First-principles data

shorted FeCAP made of (001)-oriented Pca21 HfO2 and W(110) electrodes, 8 cation planes thick, bcc W strained to fit the film, abrupt single-domain model, polarization counted from cubic fluorite, with 1/2 O added for each outermost cation at its top interface, polarized toward the top interface; RPBE on r2SCAN+rVV10 geometries (remark: the same calculation in HSE06 missed its lab check); φ_Bn at the interface where P points from the electrode into the film 1.69 eV; φ_Bn at the interface where P points from the film into the electrode 1.99 eV; hole barrier height for polarization directed away from the interface 2.88 eV; hole Schottky barrier height with polarization pointing toward the interface 2.58 eV
(001)-oriented polar orthorhombic Hf0.5Zr0.5O2 (space group Pca2_1) between short-circuited oxygen-terminated IrO2(100) electrodes, 8 cation planes thick, ordered alloy, rutile IrO2 strained to fit the film, abrupt single-domain model, polarization counted from cubic fluorite, with 1/2 O added for each outermost cation at its top interface, polarized toward the top interface, reached by spontaneous reversal from the opposite polarity; HSE06 band edges on the r2SCAN+rVV10 line-up (remark: this method missed its lab check); φ_Bn at the interface where P points from the electrode into the film 4.14 eV; φ_Bn at the interface where P points from the film into the electrode 3.12 eV; hole barrier height for polarization directed away from the interface 1.62 eV; hole Schottky barrier height with polarization pointing toward the interface 2.64 eV
shorted MIM capacitor with Ru(0001) electrodes and a tetragonal (P42/nmc) Hf0.5Zr0.5O2(100) dielectric, 8 cation planes thick, ordered alloy, clamped to the polar phase's lattice, pseudocubic indices, fourfold axis in the plane along the polar phase's long axis, hcp Ru strained to fit the film, abrupt single-domain model; PBEsol with a finer k-mesh on r2SCAN+rVV10 geometries (remark: the same calculation in HSE06 missed its lab check; the electrode is strained by up to 5.9%); Schottky barrier for electrons, averaged over the two electrodes 1.59 eV; hole barrier height averaged over both interfaces 2.66 eV
MFM capacitor at 0 V (ferroelectric: tetragonal P4mm PbTiO3 (001), both electrodes: Rh (001)), 16 cation layers, TiO2 below, PbO above, fcc Rh lattice-matched to the film, abrupt interfaces, monodomain, polarization oriented toward the top interface; PBEsol with a finer k-mesh on r2SCAN+rVV10 geometries (remark: the same calculation in HSE06 missed its lab check); φ_Bn at the interface where P points from the electrode into the film 0.72 eV; φ_Bn at the interface where P points from the film into the electrode 0.73 eV; hole barrier height for polarization directed away from the interface 0.97 eV; hole Schottky barrier height with polarization pointing toward the interface 0.96 eV
(001)-oriented polar orthorhombic Hf0.5Zr0.5O2 (space group Pca2_1) between short-circuited titanium-terminated TiN(111) electrodes, 8 cation planes thick, ordered alloy, rock-salt TiN strained to fit the film, abrupt single-domain model, polarization counted from cubic fluorite, with Sc in place of all the outermost cations and 1/2 O removed for each outermost cation at its top interface, polarized toward the top interface; r2SCAN+rVV10 (remark: the same calculation in HSE06 missed its lab check; electrons in the film probably pin an interface's barrier; the film became distorted at an interface); φ_Bn at the interface where P points from the electrode into the film 0.84 eV; φ_Bn at the interface where P points from the film into the electrode 0.36 eV; hole barrier height for polarization directed away from the interface 3.75 eV; hole Schottky barrier height with polarization pointing toward the interface 4.24 eV
a shorted capacitor of polar (Pca21) Hf0.5Zr0.5O2 (111) between Pt(111) electrodes, 6 cation planes thick, ordered alloy, fcc Pt strained to fit the film, abrupt single-domain model, polarization counted from cubic fluorite, with Al in place of all the outermost cations and 1/2 O removed for each outermost cation at its top interface, polarized away from the top interface; RPBE on r2SCAN+rVV10 geometries (remark: the same calculation in HSE06 missed its lab check; an electrode reconstructed); φ_Bn at the interface where P points from the electrode into the film 2.16 eV; φ_Bn at the interface where P points from the film into the electrode 2.09 eV; hole barrier height for polarization directed away from the interface 1.92 eV; hole Schottky barrier height with polarization pointing toward the interface 1.99 eV
a shorted capacitor of wurtzite Al0.67Sc0.33N (0001) between Pt(111) electrodes, 8 cation planes thick, ordered alloy with zigzag chains of the rarer cation, fcc Pt strained to fit the film, abrupt single-domain model, with Al in place of the metal of the electrode's first plane at its top interface, polarized away from the top interface; LDA on r2SCAN+rVV10 geometries (remark: the same calculation in HSE06 missed its lab check; an electrode reconstructed); φ_Bn at the interface where P points from the electrode into the film 1.75 eV; φ_Bn at the interface where P points from the film into the electrode 1.80 eV; hole barrier height for polarization directed away from the interface 1.05 eV; hole Schottky barrier height with polarization pointing toward the interface 0.99 eV
(001)-oriented polar orthorhombic ZrO2 (space group Pca2_1) between short-circuited titanium-terminated TiN(111) electrodes, 8 cation planes thick, rock-salt TiN strained to fit the film, abrupt single-domain model, polarization counted from cubic fluorite, with 1/2 O removed and 1/2 N added for each outermost cation at its top interface, polarized away from the top interface; RPBE on r2SCAN+rVV10 geometries (remark: the same calculation in HSE06 missed its lab check; a band edge is near the Fermi level in r2SCAN+rVV10, so carriers may spill into the film; electrons in the film probably pin an interface's barrier); φ_Bn at the interface where P points from the electrode into the film 0.85 eV; φ_Bn at the interface where P points from the film into the electrode 0.21 eV; hole barrier height for polarization directed away from the interface 3.11 eV; hole Schottky barrier height with polarization pointing toward the interface 3.76 eV
FE Hf0.5Zr0.5O2 (orthorhombic, Pca21, (001) orientation) contacted on both sides by ZrN(001) electrodes shorted together, 8-cation-layer ordered-alloy film, NaCl-type ZrN coherently strained to it, single domain, atomically abrupt interfaces, cubic fluorite as the polarization reference; HSE06 band edges on the r2SCAN+rVV10 line-up (remark: this method missed its lab check); φ_Bn at the interface where P points from the electrode into the film 1.56 eV; φ_Bn at the interface where P points from the film into the electrode 1.56 eV; hole barrier height for polarization directed away from the interface 4.21 eV; hole Schottky barrier height with polarization pointing toward the interface 4.21 eV
a shorted capacitor of polar (Pca21) Hf0.5Zr0.5O2 (001) between N-ended HfN(111) electrodes, 8 cation planes thick, ordered alloy, rock-salt HfN strained to fit the film, abrupt single-domain model, polarization counted from cubic fluorite; HSE06 band edges on the r2SCAN+rVV10 line-up (remark: this method missed its lab check; the electrode is strained by up to 5.3%; an electrode reconstructed; sensitive to spin); φ_Bn at the interface where P points from the electrode into the film 1.72 eV; φ_Bn at the interface where P points from the film into the electrode 0.98 eV; hole barrier height for polarization directed away from the interface 4.00 eV; hole Schottky barrier height with polarization pointing toward the interface 4.75 eV
shorted FeCAP made of (001)-oriented Pca21 Hf0.5Zr0.5O2 and W(110) electrodes, 8 cation planes thick, ordered alloy, bcc W strained to fit the film, abrupt single-domain model, polarization relative to cubic fluorite, Nb replacing the metal in the top electrode's first plane, P pointing away from the top interface; PBEsol with a finer k-mesh on r2SCAN+rVV10 geometries (remark: the same calculation in HSE06 missed its lab check); φ_Bn at the interface where P points from the electrode into the film 0.95 eV; φ_Bn at the interface where P points from the film into the electrode 1.76 eV; hole barrier height for polarization directed away from the interface 3.11 eV; hole Schottky barrier height with polarization pointing toward the interface 2.30 eV
wurtzite AlN(0001) film sandwiched between Ti-terminated TiN(111) electrodes under short-circuit conditions, 8 cation planes thick, rock-salt TiN strained to fit the film, abrupt single-domain model, with 2/3 N added for each outermost cation at its top interface, polarized away from the top interface; LDA on r2SCAN+rVV10 geometries (remark: the same calculation in HSE06 missed its lab check; an electrode reconstructed); φ_Bn at the interface where P points from the electrode into the film 2.80 eV; φ_Bn at the interface where P points from the film into the electrode 2.21 eV; hole barrier height for polarization directed away from the interface 1.51 eV; hole Schottky barrier height with polarization pointing toward the interface 2.10 eV
a shorted capacitor of polar (Pca21) Hf0.5Zr0.5O2 (001) between Zr-ended ZrB2(0001) electrodes, 8 cation planes thick, ordered alloy, AlB2-type ZrB2 strained to fit the film, abrupt single-domain model, polarization counted from cubic fluorite; TASK on r2SCAN+rVV10 geometries (remark: the same calculation in HSE06 missed its lab check; the film became distorted at an interface); φ_Bn at the interface where P points from the electrode into the film 1.20 eV; φ_Bn at the interface where P points from the film into the electrode 0.41 eV
a shorted capacitor of polar (Pca21) ZrO2 (111) between Re(0001) electrodes, 6 cation planes thick, hcp Re strained to fit the film, abrupt single-domain model, polarization counted from cubic fluorite; HSE06 band edges on the r2SCAN+rVV10 line-up (remark: this method missed its lab check); φ_Bn at the interface where P points from the electrode into the film 1.80 eV; φ_Bn at the interface where P points from the film into the electrode 1.58 eV; hole barrier height for polarization directed away from the interface 3.72 eV; hole Schottky barrier height with polarization pointing toward the interface 3.94 eV